{"formula": "PbBrI", "sg": "R3m", "case": "nanosheet, 1 layer", "xc": "LDA", "cleavage energy Ecl [J/m2]": 0.20}
{"formula": "β-Nb3Br8", "case": "nanosheet, 2 layers", "xc": "PBE+D3(BJ)", "cleavage energy Ecl [J/m2]": 0.34}
{"formula": "alpha-HgI2", "case": "nanosheet, 2 layers", "xc": "r²SCAN+D3(BJ)", "cleavage energy Ecl [J/m2]": 0.21}
{"formula": "vanadium sulfide VS2", "sg": "P-3m1", "case": "nanosheet, 4 layers", "xc": "LDA", "cleavage energy Ecl [J/m2]": 0.31}
{"formula": "tin platinum sulfide SnPtS4", "sg": "C2/m", "case": "nanosheet, 2 layers", "xc": "PET-OMat-S+D3(BJ) (machine-learned potential)", "cleavage energy Ecl [J/m2]": 0.36}
{"formula": "rhombohedral Sb2Se3", "case": "nanosheet, 3 layers", "xc": "r²SCAN+D4", "cleavage energy Ecl [J/m2]": 0.26}
{"formula": "MoSTe", "sg": "Cm", "case": "sheet, 1 layer", "xc": "PBE+D3(BJ)", "cleavage energy Ecl [J/m2]": 0.52}
{"formula": "Cr2Cl3Br3", "sg": "R3", "case": "nanosheet, 2 layers", "xc": "rev-vdW-DF2", "cleavage energy Ecl [J/m2]": 0.24}
{"formula": "alpha-GeSe", "case": "nanosheet, 2 layers", "xc": "rev-vdW-DF2", "cleavage energy Ecl [J/m2]": 0.50}
{"formula": "thallium oxide Tl2O", "sg": "R-3m", "case": "nanosheet, 2 layers", "xc": "r²SCAN+D4", "cleavage energy Ecl [J/m2]": 0.29}
{"formula": "3R-NbS2", "sg": "R3m", "case": "sheet, 2 layers", "xc": "PBE+D3(BJ)", "cleavage energy Ecl [J/m2]": 0.58}
{"formula": "SnGeSe2", "sg": "Pmc21", "case": "sheet, 2 layers", "xc": "LDA", "cleavage energy Ecl [J/m2]": 0.49}
{"formula": "TiSSe", "sg": "P3m1", "case": "sheet, 4 layers", "xc": "PBE+D3(BJ)", "cleavage energy Ecl [J/m2]": 0.56}
{"formula": "bismuth telluride Bi2Te3", "sg": "R-3m", "case": "nanosheet, 3 layers", "xc": "PBE+D3(BJ)", "cleavage energy Ecl [J/m2]": 0.46}
{"formula": "1T-SnS2", "case": "nanosheet, 2 layers", "xc": "PET-MAD-S 1.6+D3(BJ) (machine-learned potential)", "cleavage energy Ecl [J/m2]": 0.31}
{"formula": "HfSSe", "sg": "C2/m", "case": "nanosheet, 1 layer", "xc": "PBE+D3(BJ)", "cleavage energy Ecl [J/m2]": 0.40}
{"formula": "BiSbI6", "sg": "P312", "case": "sheet, 3 layers", "xc": "PBE+D3(BJ)", "cleavage energy Ecl [J/m2]": 0.21}
{"formula": "CdCl2-type CoCl2", "case": "nanosheet, 2 layers", "xc": "rVV10", "cleavage energy Ecl [J/m2]": 0.29}
{"formula": "SiSSe", "sg": "P3m1", "case": "nanosheet, 1 layer", "xc": "PET-MAD-S 1.6+D3(BJ) (machine-learned potential)", "cleavage energy Ecl [J/m2]": 0.35}
{"formula": "InSbSeTe2", "sg": "R3m", "case": "nanosheet, 1 layer", "xc": "PBE+D3(BJ)", "cleavage energy Ecl [J/m2]": 0.46}
{"formula": "PbSnI4", "sg": "P2/m", "case": "sheet, 3 layers", "xc": "PET-OMat-S+D3(BJ) (machine-learned potential)", "cleavage energy Ecl [J/m2]": 0.19}
{"formula": "Sn2SSe", "sg": "P2_1/m", "case": "nanosheet, 2 layers", "xc": "rev-vdW-DF2", "remark": "doubtful", "cleavage energy Ecl [J/m2]": 0.45}
{"formula": "In2SeS", "sg": "P-3m1", "case": "nanosheet, 1 layer", "xc": "PBE+D3(BJ)", "cleavage energy Ecl [J/m2]": 0.30}
{"formula": "rhombohedral Bi2Se3", "case": "nanosheet, 3 layers", "xc": "SevenNet-l3i5+D3(BJ) (machine-learned potential)", "cleavage energy Ecl [J/m2]": 0.39}